Relaxed structures from a DFT study of the reaction O-AlCl(OH)* + H2O → O-Al(OH)2* + HCl (co-reactant's ligand exchange; following O-H* + AlCl3 → O-AlCl2* + HCl and then O-AlCl2* + H2O → O-AlCl(OH)* + HCl; the grafted Al is bonded to one O and one OH of the surface) on α-cristobalite SiO2(101) with 4.9 single silanols per nm²

They can include metastable forms, forms that only their symmetry keeps from distorting, and reference structures, such as a clean host or a free molecule. Many lattices were held, and may come from another functional. Learned potentials proposed many of the starting structures, and made any amorphous part.

A slab (1 Al, 1 Cl, 18 H, 66 O and 32 Si atoms), relaxed in r2SCAN+rVV10 with the first 40 atoms held:
118
Lattice="12.8567 0 0 -2.0524 12.6918 0 0 0 25" pbc="T T F"
H 7.08 2.814 6
H 3.353 5.987 6
H -0.375 9.16 6
H 8.755 12.333 6
H 1.73 0.184 6.474
H 10.859 3.357 6.474
H 7.132 6.53 6.474
H 3.405 9.703 6.474
O 5.86 1.102 7.332
O 2.133 4.275 7.332
O 11.262 7.448 7.332
O 7.535 10.621 7.332
Si 6.589 2.542 7.355
Si 2.862 5.715 7.355
Si -0.866 8.888 7.355
Si 8.264 12.061 7.355
Si 2.254 0.294 7.843
O 9.266 0.518 7.774
Si 11.383 3.467 7.843
O 5.539 3.691 7.774
Si 7.656 6.64 7.843
O 1.812 6.864 7.774
Si 3.929 9.813 7.843
O 10.942 10.037 7.774
O 0 2.816 7.898
O 9.129 5.989 7.898
O 5.402 9.162 7.898
O 1.675 12.335 7.898
Si 5.232 0.017 8.345
O 2.383 1.84 8.29
Si 1.505 3.19 8.345
O 11.512 5.013 8.29
Si 10.634 6.363 8.345
O 7.785 8.186 8.29
Si 6.907 9.536 8.345
O 4.058 11.358 8.29
O 7.806 2.577 8.414
O 4.078 5.75 8.414
O 0.351 8.923 8.414
O 9.48 12.096 8.414
Si 1.645 8.064 8.843
Si 9.107 1.72 8.857
O 10.408 2.676 8.866
Si 5.378 4.892 8.858
O 6.679 5.852 8.866
O 2.957 9.011 8.871
Si 10.786 11.239 8.852
O -0.774 12.199 8.864
O 5.252 0.7 9.806
O 1.546 3.841 9.817
O 10.652 7.011 9.824
O 6.893 10.137 9.845
O 1.385 7.455 10.314
O 10.629 10.654 10.349
O 8.94 1.144 10.364
O 5.196 4.333 10.364
Si 4.589 0.409 11.246
O 0.102 2.156 11.213
O 9.224 5.332 11.238
O 1.841 11.643 11.163
Si 0.887 3.572 11.259
Si 10.013 6.746 11.277
Si 6.322 9.921 11.335
O 5.559 8.499 11.445
O 3.546 1.57 11.645
O -0.143 4.77 11.595
O 8.996 7.943 11.662
O 5.291 11.114 11.696
Si 1.926 7.642 11.822
Si 9.448 1.36 11.891
Si 5.672 4.496 11.906
O 3.394 6.973 11.948
Si -1.684 10.872 11.864
O 10.915 0.746 12.144
O 7.159 3.906 12.119
O -0.212 10.263 12.089
O 2.126 9.195 12.193
O -1.599 12.439 12.233
O 5.789 0.466 12.341
O 9.545 2.923 12.274
Si 1.35 10.616 12.337
Si 12.472 1.118 12.367
O 2.043 3.591 12.385
Si 8.7 4.296 12.377
O 5.769 6.052 12.351
O 11.183 6.759 12.392
Si 4.879 7.392 12.409
O 7.552 10.016 12.38
Si 5.046 12.321 12.738
Si 3.341 2.707 12.798
O 4.644 3.674 12.838
Si -0.361 5.884 12.75
O 0.916 6.878 12.83
Si 8.851 9.122 12.761
O 10.14 10.084 12.828
O 8.398 0.572 12.855
O 1.725 11.28 13.729
O -0.136 1.802 13.824
O 8.903 4.987 13.839
O 4.865 7.999 13.934
H 0.775 1.752 14.159
O 2.962 2.072 14.226
H 9.807 4.966 14.187
O -0.708 5.161 14.166
O 8.552 8.534 14.248
O 4.65 11.669 14.213
H -0.334 4.285 14.321
H 8.632 7.587 14.401
H 4.029 8.042 14.416
H 3.587 1.484 14.732
H 5.381 10.982 14.655
H 5.789 9.181 14.851
Al 2.919 11.585 14.924
H 7.114 9.956 14.963
O 6.175 10.018 15.194
O 4.608 0.459 15.556
Cl 3.118 9.921 16.241
H 5.032 0.832 16.329

A slab (1 Al, 1 Cl, 18 H, 66 O and 32 Si atoms), relaxed in r2SCAN+rVV10 with the first 40 atoms held:
118
Lattice="12.8567 0 0 -2.0524 12.6918 0 0 0 25" pbc="T T F"
H 7.08 2.814 6
H 3.353 5.987 6
H -0.375 9.16 6
H 8.755 12.333 6
H 1.73 0.184 6.474
H 10.859 3.357 6.474
H 7.132 6.53 6.474
H 3.405 9.703 6.474
O 5.86 1.102 7.332
O 2.133 4.275 7.332
O 11.262 7.448 7.332
O 7.535 10.621 7.332
Si 6.589 2.542 7.355
Si 2.862 5.715 7.355
Si -0.866 8.888 7.355
Si 8.264 12.061 7.355
Si 2.254 0.294 7.843
O 9.266 0.518 7.774
Si 11.383 3.467 7.843
O 5.539 3.691 7.774
Si 7.656 6.64 7.843
O 1.812 6.864 7.774
Si 3.929 9.813 7.843
O 10.942 10.037 7.774
O 0 2.816 7.898
O 9.129 5.989 7.898
O 5.402 9.162 7.898
O 1.675 12.335 7.898
Si 5.232 0.017 8.345
O 2.383 1.84 8.29
Si 1.505 3.19 8.345
O 11.512 5.013 8.29
Si 10.634 6.363 8.345
O 7.785 8.186 8.29
Si 6.907 9.536 8.345
O 4.058 11.358 8.29
O 7.806 2.577 8.414
O 4.078 5.75 8.414
O 0.351 8.923 8.414
O 9.48 12.096 8.414
Si 1.642 8.063 8.842
Si 9.106 1.718 8.859
O 10.408 2.673 8.867
Si 5.378 4.896 8.861
O 6.684 5.847 8.864
O 2.954 9.012 8.871
Si 10.784 11.238 8.855
O -0.774 12.199 8.863
O 5.237 0.666 9.824
O 1.54 3.839 9.818
O 10.645 7 9.828
O 6.974 10.169 9.828
O 1.362 7.449 10.309
O 8.921 1.147 10.367
O 5.181 4.373 10.378
O 10.629 10.656 10.352
O 0.064 2.181 11.217
O 5.544 8.463 11.213
O 1.74 11.691 11.246
Si 4.559 0.42 11.266
Si 0.866 3.588 11.255
O 9.253 5.327 11.294
Si 10.013 6.76 11.291
Si 6.329 9.872 11.269
O 3.581 1.635 11.65
O -0.15 4.802 11.581
O 8.992 7.959 11.648
O 5.273 11.067 11.584
Si 1.927 7.66 11.803
Si 9.407 1.345 11.904
Si 5.647 4.569 11.922
O 3.394 7.004 11.91
Si -1.744 10.885 11.886
O 7.125 3.957 12.129
O 10.884 0.758 12.156
O 2.078 9.221 12.159
O -0.283 10.261 12.166
O -1.63 12.46 12.229
O 9.465 2.899 12.322
Si 4.882 7.487 12.328
O 5.771 0.403 12.359
Si 12.44 1.137 12.37
O 2.013 3.61 12.388
Si 8.669 4.304 12.415
O 5.748 6.121 12.378
O 11.202 6.799 12.39
O 7.448 9.903 12.429
Si 1.279 10.614 12.387
Si -0.359 5.906 12.746
Si 5.035 12.235 12.651
O 8.366 0.494 12.84
Si 3.333 2.765 12.802
O 0.938 6.891 12.847
Si 8.813 9.092 12.804
O 10.038 10.142 12.83
O 4.61 3.758 12.856
O 4.868 8.336 13.717
O -0.166 1.827 13.824
O 1.67 11.193 13.821
O 8.834 4.976 13.886
H 4.913 10.48 14.116
O 4.596 11.41 14.076
H 0.742 1.77 14.165
O 2.967 2.108 14.224
H 9.733 5.06 14.23
O -0.672 5.185 14.168
H -0.351 4.283 14.293
H 4.16 8.015 14.341
O 8.719 8.437 14.275
H 8.293 7.579 14.365
H 2.036 7.169 14.646
H 3.653 1.561 14.691
Al 2.899 11.626 14.927
O 2.813 7.439 15.156
O 4.844 0.603 15.335
H 2.528 8.178 15.714
H 5.225 0.956 16.14
Cl 3.139 10.302 16.574

A slab (1 Al, 1 Cl, 18 H, 66 O and 32 Si atoms), relaxed in r2SCAN+rVV10 with the first 40 atoms held:
118
Lattice="12.8567 0 0 -2.0524 12.6918 0 0 0 25" pbc="T T F"
H 7.08 2.814 6
H 3.353 5.987 6
H -0.375 9.16 6
H 8.755 12.333 6
H 1.73 0.184 6.474
H 10.859 3.357 6.474
H 7.132 6.53 6.474
H 3.405 9.703 6.474
O 5.86 1.102 7.332
O 2.133 4.275 7.332
O 11.262 7.448 7.332
O 7.535 10.621 7.332
Si 6.589 2.542 7.355
Si 2.862 5.715 7.355
Si -0.866 8.888 7.355
Si 8.264 12.061 7.355
Si 2.254 0.294 7.843
O 9.266 0.518 7.774
Si 11.383 3.467 7.843
O 5.539 3.691 7.774
Si 7.656 6.64 7.843
O 1.812 6.864 7.774
Si 3.929 9.813 7.843
O 10.942 10.037 7.774
O 0 2.816 7.898
O 9.129 5.989 7.898
O 5.402 9.162 7.898
O 1.675 12.335 7.898
Si 5.232 0.017 8.345
O 2.383 1.84 8.29
Si 1.505 3.19 8.345
O 11.512 5.013 8.29
Si 10.634 6.363 8.345
O 7.785 8.186 8.29
Si 6.907 9.536 8.345
O 4.058 11.358 8.29
O 7.806 2.577 8.414
O 4.078 5.75 8.414
O 0.351 8.923 8.414
O 9.48 12.096 8.414
Si 1.646 8.063 8.844
Si 9.108 1.721 8.854
O 10.409 2.676 8.866
Si 5.378 4.893 8.856
O 6.68 5.851 8.866
O 2.955 9.013 8.871
Si 10.786 11.238 8.856
O -0.774 12.199 8.864
O 5.239 0.678 9.817
O 1.542 3.843 9.816
O 10.639 7.018 9.822
O 6.911 10.16 9.834
O 1.392 7.44 10.309
O 8.938 1.149 10.36
O 5.193 4.331 10.36
O 10.641 10.655 10.358
O 0.092 2.168 11.216
O 9.197 5.356 11.24
O 1.776 11.679 11.23
Si 4.564 0.426 11.259
Si 0.873 3.588 11.256
Si 9.99 6.768 11.274
O 5.516 8.514 11.346
Si 6.289 9.933 11.301
O 3.552 1.62 11.634
O -0.161 4.786 11.58
O 5.265 11.143 11.636
O 8.976 7.968 11.659
Si 1.918 7.644 11.821
Si 9.437 1.38 11.887
Si 5.662 4.527 11.901
Si -1.714 10.88 11.889
O 3.387 6.986 11.978
O 7.141 3.922 12.136
O 10.902 0.768 12.153
O 2.097 9.205 12.162
O -0.249 10.271 12.169
O -1.622 12.451 12.242
O 9.528 2.944 12.266
O 5.772 6.088 12.313
O 5.763 0.466 12.36
Si 12.459 1.135 12.373
O 2.022 3.616 12.389
Si 8.681 4.316 12.379
O 11.163 6.776 12.387
Si 4.884 7.434 12.38
O 7.483 10.014 12.388
Si 1.322 10.613 12.383
Si -0.383 5.897 12.739
Si 5.041 12.329 12.702
O 8.38 0.589 12.839
Si 3.332 2.747 12.794
O 4.622 3.729 12.844
O 0.897 6.888 12.826
Si 8.796 9.137 12.766
O 10.078 10.11 12.835
O -0.146 1.825 13.827
O 8.892 5.005 13.842
O 1.744 11.203 13.799
O 4.961 8.12 13.854
H 0.766 1.777 14.161
O 2.964 2.094 14.218
H 9.802 5 14.176
O -0.734 5.169 14.152
O 8.476 8.522 14.242
O 4.675 11.647 14.173
H -0.361 4.292 14.305
H 8.524 7.565 14.349
H 4.204 8.066 14.445
H 5.43 11.046 14.648
H 3.603 1.51 14.709
H 6.893 9.643 14.922
Al 2.969 11.603 14.926
O 6.361 10.308 15.399
O 4.659 0.494 15.511
H 5.78 9.809 15.993
H 5.104 0.894 16.259
Cl 3.304 10.063 16.388

A slab (1 Al, 17 H, 66 O and 32 Si atoms), relaxed in r2SCAN+rVV10 with the first 40 atoms held:
116
Lattice="12.8567 0 0 -2.0524 12.6918 0 0 0 25" pbc="T T F"
H 7.08 2.814 6
H 3.353 5.987 6
H -0.375 9.16 6
H 8.755 12.333 6
H 1.73 0.184 6.474
H 10.859 3.357 6.474
H 7.132 6.53 6.474
H 3.405 9.703 6.474
O 5.86 1.102 7.332
O 2.133 4.275 7.332
O 11.262 7.448 7.332
O 7.535 10.621 7.332
Si 6.589 2.542 7.355
Si 2.862 5.715 7.355
Si -0.866 8.888 7.355
Si 8.264 12.061 7.355
Si 2.254 0.294 7.843
O 9.266 0.518 7.774
Si 11.383 3.467 7.843
O 5.539 3.691 7.774
Si 7.656 6.64 7.843
O 1.812 6.864 7.774
Si 3.929 9.813 7.843
O 10.942 10.037 7.774
O 0 2.816 7.898
O 9.129 5.989 7.898
O 5.402 9.162 7.898
O 1.675 12.335 7.898
Si 5.232 0.017 8.345
O 2.383 1.84 8.29
Si 1.505 3.19 8.345
O 11.512 5.013 8.29
Si 10.634 6.363 8.345
O 7.785 8.186 8.29
Si 6.907 9.536 8.345
O 4.058 11.358 8.29
O 7.806 2.577 8.414
O 4.078 5.75 8.414
O 0.351 8.923 8.414
O 9.48 12.096 8.414
Si 9.108 1.72 8.854
O 10.408 2.676 8.867
Si 5.378 4.893 8.855
O 6.68 5.85 8.865
Si 1.65 8.063 8.851
O 2.953 9.021 8.866
Si 10.783 11.237 8.857
O -0.775 12.197 8.864
O 5.219 0.676 9.818
O 1.521 3.846 9.815
O 10.655 7.01 9.822
O 6.921 10.185 9.825
O 1.453 7.453 10.332
O 8.932 1.149 10.362
O 5.194 4.323 10.355
O 10.611 10.654 10.354
O 0.063 2.196 11.242
O 9.177 5.366 11.236
O 5.449 8.533 11.238
Si 4.523 0.465 11.258
Si 0.843 3.619 11.256
Si 9.972 6.779 11.26
Si 6.255 9.933 11.267
O 1.7 11.737 11.258
O 3.543 1.688 11.621
O -0.187 4.826 11.568
O 8.959 7.996 11.581
O 5.236 11.148 11.615
Si 9.414 1.384 11.893
Si 5.654 4.549 11.894
Si 1.924 7.701 11.862
Si 11.084 10.878 11.893
O 3.393 7.084 12.125
O 10.876 0.782 12.182
O 7.125 3.937 12.156
O 2.057 9.273 12.169
O -0.31 10.27 12.178
O -1.668 12.451 12.235
O 5.734 0.491 12.35
O 9.501 2.948 12.265
O 5.786 6.12 12.253
Si 12.438 1.148 12.39
O 1.996 3.672 12.382
Si 8.669 4.329 12.382
O 11.123 6.8 12.397
Si 4.932 7.484 12.373
O 7.409 9.968 12.4
Si 1.249 10.658 12.403
Si -0.404 5.937 12.731
Si 8.741 9.107 12.743
Si 5.002 12.339 12.666
O 8.346 0.585 12.836
Si 3.307 2.806 12.788
O 4.597 3.788 12.847
O 0.865 6.937 12.823
O 10.006 10.109 12.831
O -0.148 1.815 13.849
O 8.913 5.014 13.842
O 5.141 8.176 13.833
O 1.619 11.253 13.831
O -0.75 5.205 14.146
O 4.565 11.635 14.132
H 0.775 1.793 14.156
O 2.925 2.145 14.202
H 9.825 4.973 14.167
H 6.034 8.115 14.201
O 8.398 8.377 14.157
H -0.323 4.36 14.329
H 8.774 7.502 14.31
H 5.021 10.834 14.44
H 3.582 1.575 14.698
Al 2.829 11.653 14.983
O 4.644 0.615 15.435
H 5.038 0.979 16.229
O 3.308 10.536 16.176
H 2.837 9.741 16.418

A slab (1 Al, 17 H, 66 O and 32 Si atoms), relaxed in r2SCAN+rVV10 with the first 40 atoms held:
116
Lattice="12.8567 0 0 -2.0524 12.6918 0 0 0 25" pbc="T T F"
H 7.08 2.814 6
H 3.353 5.987 6
H -0.375 9.16 6
H 8.755 12.333 6
H 1.73 0.184 6.474
H 10.859 3.357 6.474
H 7.132 6.53 6.474
H 3.405 9.703 6.474
O 5.86 1.102 7.332
O 2.133 4.275 7.332
O 11.262 7.448 7.332
O 7.535 10.621 7.332
Si 6.589 2.542 7.355
Si 2.862 5.715 7.355
Si -0.866 8.888 7.355
Si 8.264 12.061 7.355
Si 2.254 0.294 7.843
O 9.266 0.518 7.774
Si 11.383 3.467 7.843
O 5.539 3.691 7.774
Si 7.656 6.64 7.843
O 1.812 6.864 7.774
Si 3.929 9.813 7.843
O 10.942 10.037 7.774
O 0 2.816 7.898
O 9.129 5.989 7.898
O 5.402 9.162 7.898
O 1.675 12.335 7.898
Si 5.232 0.017 8.345
O 2.383 1.84 8.29
Si 1.505 3.19 8.345
O 11.512 5.013 8.29
Si 10.634 6.363 8.345
O 7.785 8.186 8.29
Si 6.907 9.536 8.345
O 4.058 11.358 8.29
O 7.806 2.577 8.414
O 4.078 5.75 8.414
O 0.351 8.923 8.414
O 9.48 12.096 8.414
Si 1.645 8.062 8.845
Si 9.107 1.72 8.855
O 10.409 2.674 8.868
Si 5.378 4.896 8.861
O 6.684 5.847 8.865
O 2.954 9.013 8.869
Si 10.783 11.238 8.853
O -0.774 12.197 8.864
O 5.237 0.673 9.82
O 1.542 3.831 9.823
O 10.65 7.005 9.824
O 6.954 10.151 9.837
O 1.393 7.443 10.313
O 10.607 10.659 10.349
O 8.923 1.15 10.363
O 5.181 4.378 10.381
O 0.068 2.167 11.217
O 9.206 5.333 11.241
O 1.741 11.678 11.209
Si 4.55 0.412 11.255
Si 0.865 3.578 11.261
Si 9.987 6.756 11.269
O 5.506 8.47 11.252
Si 6.31 9.874 11.284
O 3.562 1.618 11.644
O -0.158 4.786 11.584
O 8.97 7.961 11.618
O 5.275 11.088 11.598
Si 1.897 7.659 11.832
Si 9.409 1.363 11.896
Si 5.636 4.562 11.929
Si -1.759 10.876 11.881
O 3.367 7.009 12.01
O 7.115 3.958 12.148
O -0.295 10.252 12.132
O 10.879 0.766 12.16
O 2.065 9.222 12.168
O -1.645 12.447 12.24
O 9.473 2.921 12.297
O 5.758 0.416 12.352
Si 12.439 1.131 12.373
O 2.006 3.587 12.404
Si 8.663 4.318 12.389
O 5.727 6.113 12.4
O 11.151 6.766 12.39
Si 4.866 7.481 12.368
O 7.439 9.902 12.436
Si 1.264 10.62 12.364
Si -0.392 5.895 12.743
Si 5.032 12.268 12.653
O 8.359 0.534 12.835
Si 3.328 2.738 12.807
O 0.877 6.898 12.833
Si 8.801 9.076 12.791
O 10.027 10.125 12.825
O 4.602 3.739 12.855
O -0.168 1.821 13.829
O 8.871 5.014 13.848
O 4.953 8.348 13.751
O 1.63 11.238 13.781
O 4.618 11.503 14.101
H 0.74 1.764 14.167
O 2.982 2.075 14.232
H 9.782 5.057 14.172
O -0.731 5.159 14.155
O 8.695 8.386 14.246
H -0.392 4.263 14.278
H 8.457 7.453 14.285
H 5.046 10.643 14.273
H 4.331 8.213 14.474
H 3.621 1.479 14.702
Al 2.884 11.496 14.926
O 4.691 0.417 15.498
O 3.326 10.158 15.911
H 5.216 0.813 16.195
H 2.739 9.758 16.551

A slab (1 Al, 17 H, 66 O and 32 Si atoms), relaxed in r2SCAN+rVV10 with the first 40 atoms held:
116
Lattice="12.8567 0 0 -2.0524 12.6918 0 0 0 25" pbc="T T F"
H 7.08 2.814 6
H 3.353 5.987 6
H -0.375 9.16 6
H 8.755 12.333 6
H 1.73 0.184 6.474
H 10.859 3.357 6.474
H 7.132 6.53 6.474
H 3.405 9.703 6.474
O 5.86 1.102 7.332
O 2.133 4.275 7.332
O 11.262 7.448 7.332
O 7.535 10.621 7.332
Si 6.589 2.542 7.355
Si 2.862 5.715 7.355
Si -0.866 8.888 7.355
Si 8.264 12.061 7.355
Si 2.254 0.294 7.843
O 9.266 0.518 7.774
Si 11.383 3.467 7.843
O 5.539 3.691 7.774
Si 7.656 6.64 7.843
O 1.812 6.864 7.774
Si 3.929 9.813 7.843
O 10.942 10.037 7.774
O 0 2.816 7.898
O 9.129 5.989 7.898
O 5.402 9.162 7.898
O 1.675 12.335 7.898
Si 5.232 0.017 8.345
O 2.383 1.84 8.29
Si 1.505 3.19 8.345
O 11.512 5.013 8.29
Si 10.634 6.363 8.345
O 7.785 8.186 8.29
Si 6.907 9.536 8.345
O 4.058 11.358 8.29
O 7.806 2.577 8.414
O 4.078 5.75 8.414
O 0.351 8.923 8.414
O 9.48 12.096 8.414
Si 1.645 8.062 8.845
Si 9.107 1.72 8.854
O 10.409 2.674 8.868
Si 5.377 4.896 8.862
O 6.684 5.846 8.865
O 2.954 9.014 8.869
Si 10.782 11.238 8.852
O -0.775 12.196 8.864
O 5.242 0.676 9.819
O 1.544 3.824 9.827
O 10.647 7.004 9.825
O 6.957 10.148 9.837
O 1.393 7.443 10.313
O 10.597 10.657 10.345
O 8.924 1.148 10.361
O 5.179 4.387 10.385
Si 4.552 0.405 11.25
O 0.069 2.163 11.222
O 9.214 5.325 11.243
O 1.741 11.672 11.186
Si 0.871 3.571 11.267
Si 9.989 6.751 11.272
O 5.515 8.457 11.25
Si 6.312 9.865 11.281
O 3.563 1.608 11.645
O -0.147 4.781 11.593
O 8.968 7.951 11.625
O 5.274 11.077 11.59
Si 1.898 7.659 11.831
Si 9.409 1.357 11.895
Si 5.635 4.565 11.934
Si 11.095 10.87 11.874
O 3.367 7.011 12.011
O 7.115 3.959 12.144
O -0.297 10.242 12.108
O 10.879 0.76 12.158
O 2.069 9.224 12.162
O -1.644 12.439 12.238
O 9.469 2.913 12.302
Si 1.259 10.618 12.342
O 5.755 0.401 12.352
Si 12.438 1.123 12.374
O 2.009 3.57 12.414
Si 8.664 4.313 12.391
O 5.722 6.113 12.418
O 11.156 6.762 12.389
Si 4.864 7.484 12.378
O 7.44 9.898 12.435
Si 5.033 12.257 12.645
Si -0.386 5.895 12.747
O 8.358 0.524 12.83
Si 3.336 2.725 12.811
O 0.88 6.902 12.836
Si 8.801 9.073 12.793
O 10.031 10.118 12.824
O 4.606 3.729 12.856
O -0.171 1.805 13.834
O 4.953 8.357 13.754
O 1.614 11.249 13.756
O 8.863 5.007 13.85
O 4.624 11.482 14.09
H 0.735 1.743 14.176
O 3.002 2.055 14.238
H 9.773 5.068 14.176
O -0.724 5.164 14.162
H 5.06 10.623 14.249
H -0.38 4.272 14.293
H 8.396 7.481 14.305
O 8.698 8.394 14.253
H 4.26 8.359 14.428
H 3.629 1.447 14.701
Al 2.882 11.437 14.897
O 4.69 0.328 15.543
O 3.314 10.015 15.774
H 5.233 0.715 16.23
H 2.73 9.598 16.407
